* HCN(ads) on Ru(10-11): rev-vdW-DF2 nearest surface Ru distance from adsorbate C 2.13 Å, nearest surface Ru distance from adsorbate N 1.97 Å, d_C–H of the adsorbed species 1.10 Å, d_C–N of the adsorbed species 1.37 Å
* Ti-doped polar orthorhombic Hf₀.₅Zr₀.₅O₂ (Pca2₁) with Ti on 6.25% of cation sites, in-plane cell vectors of the polar phase's (111) plane scaled by -3% biaxial strain, own orientation of lowest energy, one special quasi-random Hf₁₅Zr₁₅Ti₂O₆₄ cell: r2SCAN (remark: not checked against measurements) pseudocubic lattice parameter, shortest axis 4.990 Å, middle pseudocubic lattice parameter 5.008 Å, maximum pseudocubic lattice parameter 5.187 Å
* tetragonal-phase (P4mm) BaTiO₃(001) with RuO₂-terminated SrRuO₃(001) top and bottom contacts shorted together, 17 cation planes thick, ending in BaO, cubic perovskite SrRuO3 strained to fit the film, abrupt single-domain model, with Pb in place of all the outermost cations at its top interface, polarized toward the top interface, at the interface that the polarization points away from: r²SCAN+rVV10 (remark: not checked against measurements) film–electrode spacing, measured from the outermost cations to the first electrode plane 2.07 Å, out-of-plane buckling of the electrode's atomic layer adjacent to the film 0.09 Å, Bader charge per unit area of the electrode half nearer the interface -1.11 e/nm², mean QTAIM charge of the outermost O atoms in the film -1.17 e, maximum height of the film's O atoms above its outermost cation plane 0.04 Å
* a 6-atom Ni cluster on bare tetragonal W2N(001), of the β-Mo2N type, unreacted with the surface: PBEsol (remark: the same calculation in r2SCAN+rVV10 missed its lab check; rests on an intact structure that is metastable against reacting with the surface; the surface is metastable, as it has a lower form; the flat form isn't level) energy of the heaped or upright form less the flat-lying form 2.22 eV
* the gas-phase oxidative addition Rh(MeCp) + H2 → RhH2(MeCp): ωB97X-D3(BJ) net charge on the Rh atom in reactant 1 by Hirshfeld partitioning 0.23 e, reactive hydrogen–hydrogen bond length in the second reactant 0.76 Å, second-reactant H–H Mayer bond order for the bond that reacts 1.00
* amorphous InGaZnO₄ quenched at 270 K/ps, Zn atom (bonded to 4 O at 1.93 to 2.08 Å), pristine, quenched model 4: r2SCAN (remark: such values missed their lab check; a learned potential made the glass) ⁶⁷Zn quadrupole coupling constant (C_Q) -18.6 MHz, quadrupolar asymmetry 0.28
* hydroxylated m-HfO₂(-111) (2.3 terminal OH and 2.3 μ-OH per nm²), band of the rock of CH3 bonded to Si (the lower in wavenumber of 2 such; one mode per cell) at the reacting site after the step O-H* + SiMe2(NMe2)2 → O-SiMe2(NMe2)* + HNMe2, simulation cell of 1.3 nm²: PBEsol (remark: not checked against measurements; the product may have lower forms; rough, from few k-points) integrated IR absorption intensity per cell, summed over both in-plane polarisations 1.4 km/mol
* clean Mo(110) surface, bis(acetylacetonato)dioxomolybdenum adsorbed on a full inhibitor layer of acetylacetone (enol) (bound by Hacac → C5H7O2* + ½ H2; 3.3 per nm²), supercell area of 1.54 nm²: rev-vdW-DF2//r²SCAN+rVV10 (remark: not checked against measurements) energy change on adsorption of the intact molecule (negative if bound) -0.77 eV
* hydroxylated wurtzite ZnO(0001) with 5.6 bridging OH/nm², reaction O-H* + Sn(OMe)4 → O-Sn(OMe)3* + MeOH (first ligand exchange), surface supercell of 1.08 nm²: RPBE//r²SCAN+rVV10 (remark: not checked against measurements; other bonds change too; the polar slab has an unscreened field) pre-reaction adsorption energy, negative when bound -0.97 eV
* Ge-doped polar orthorhombic ZrO₂ (Pca2₁) with Ge on 6.25% of cation sites, unstressed, one Zr₃₀Ge₂O₆₄ SQS, uniform polarization inversion, polar → tetragonal → reversed polar: r2SCAN (remark: not checked against measurements) polarisation switching barrier 17.3 meV per formula unit, ΔE between final and initial polarization states, E_final − E_initial, with dopants kept on their original sites 10.0 meV per formula unit, switched charge density along c divided by two (Ps) 40.7 μC/cm2
* reaction iPr-dad* → 2 CH3CH(CH3)NCH* on Ni(111), iPr-dad: 1,4-diisopropyl-1,4-diazabutadiene: rev-vdW-DF2 (remark: this method missed its lab check) activation energy from the adsorbed reactant 0.45 eV, saddle-point energy with respect to the gaseous reactant -2.21 eV
* clean TiN(100), reaction RuO4 → RuO2* + O* + O* (in which further bonds part too), 1.16 nm² slab cell, gas phase at 10 Pa: transition-state theory on rev-vdW-DF2//r²SCAN+rVV10 (remark: this method missed its lab check on sticking probabilities; a higher saddle may lie on the way; a structure isn't fully relaxed; other bonds change too) log10 of the reverse rate constant in s⁻¹ at 250 °C 4.5
* gaseous AlF2I, name: difluoroiodoaluminium: ωB97X-D3(BJ) net Hirshfeld charge on the Al atom 0.67 e, Hirshfeld atomic charge of each F -0.29 e, net Hirshfeld charge on the I atom -0.09 e
* amorphous In-Ga-Zn-O (In:Ga:Zn = 1:1:4), O atom (of a hydroxyl; neighbours Zn at 2.01 Å (which has 4 O), Zn at 2.02 Å (4 O), Zn at 2.17 Å (4 O); H at 0.974 Å; 0.97 Å from the defect) at an O vacancy holding two H (charge +2; as one H on metal and a hydroxyl; the missing O was bonded to 1 Ga and 2 Zn; nearest metals Ga at 1.8 Å, Zn at 1.9 Å, Zn at 2.9 Å, Ga at 3.3 Å and Zn at 3.4 Å): r2SCAN (remark: not checked against measurements; a learned potential made the glass; without the cell's charged background, about 0.2 eV higher per unit of positive charge; with the core hole its sign may differ) O 1s XPS binding energy shift (initial-state approximation) referenced to the mean of all O sites in the defect-free film 1.12 eV, O 1s binding energy shift in the initial-state approximation, relative to the same atom without the defect 1.48 eV
* gas-phase dissociative ionization e⁻ + n-C3F7OCH3 → CF3CF2CF2OCH2⁺ + H + 2 e⁻, parent molecule: heptafluoropropyl methyl ether: PBE0-D3(BJ)//ωB97X-D3(BJ) thermochemical threshold at 0 K 12.23 eV
* hydrogen interstitial (H_i) in a-In-Ga-Zn-O with In:Ga:Zn = 10:1:1, 177-atom model no. 1, EF = E_CBM, chemical potential from ½H₂: HSE06 (relaxed in HSE06) (remark: a learned potential made the glass; the activation energy is too high, to judge by measurements) E_form,min + E_mig (long-range), charge +1 -0.12 eV
* gas-phase elimination of an atomic bromine anion from WOBr₃⁻ to leave WOBr₂: ωB97M-V//ωB97X-D3(BJ) (remark: not checked against measurements; a ground state's spin is unsure) reaction energy for dissociation at 0 K 2.52 eV
* wurtzite AlN alloyed with Ca and Hf at 16.7% and 16.7% of the cation sites, respectively, (0001) film, biaxial strain ε = -2%, one quasi-random cation arrangement in an Al₃₂Ca₈Hf₈N₄₈ cell: r2SCAN (remark: the same calculation in r2SCAN+rVV10 missed its lab check) kt² 5.0 %
* the gas-phase reaction MoCl4(PMe3)2 + H2 → MoHCl3(PMe3)2 + HCl: ωB97M-V//PBE0-D3(BJ) (remark: not checked against measurements) 298 K reaction enthalpy 82.8 kJ/mol, Gibbs energy change on reaction at 298 K and 1 bar 77 kJ/mol, Gibbs energy change on reaction at 500 K and 1 bar 73 kJ/mol, Gibbs energy change on reaction at 700 K and 1 bar 70 kJ/mol
* atomic F adsorbed on bare W(110), coverage 0.88 per nm²: r²SCAN+rVV10 net Bader charge of the adsorbate -0.73 e, ΔΦ 0.03 eV, magnitude of the net Hirshfeld spin moment on the adsorbate 0.00 μB
* organosilicate glass (SiCOH) with CH2 as a quarter of its bridges (modelled as Si32C16O48H32), one Kr atom, at one cell's bottleneck, in a ring of 11 Si, 3 C and 8 O atoms, centred 0.95 Å from the nearest atom of the undisturbed glass, closest contact Kr to H 2.43 Å: r²SCAN+rVV10 (remark: not checked against measurements; the glass is a bond-switching model) permeation barrier (highest point on the lowest-barrier path through the glass, relative to the free gas) 1.59 eV, energy barrier for diffusion along the easiest path through the glass (highest point minus lowest-energy site) 1.89 eV, ΔZPE (permeation barrier) 0.02 eV
* boron nitride (F-43m), intrinsic-type stacking fault on the (111) plane, 2% in-plane biaxial compression, periodic images 48 Å apart: HSE06 on r²SCAN geometries (remark: not checked against measurements; a shift away from the gap comes only from the repetition) theoretical BGN -0.005 eV, valence band maximum relative to that of the perfect crystal 0.035 eV, E_CBM − E_CBM(perfect crystal) 0.040 eV
* the reaction CH2NCH* → CH2N* + CH* on Al-terminated θ-CuAl2(001): RPBE//rev-vdW-DF2 activation energy from the adsorbed reactant 1.50 eV
* Ni1 Sc2 (Fd-3m), relaxed using the r2SCAN functional: PBEsol G/A (ballistic) across (001) 0.104 ×10¹⁵ S/m², G/A (ballistic) across (110) 0.108 ×10¹⁵ S/m², G/A (ballistic) across (111) 0.109 ×10¹⁵ S/m²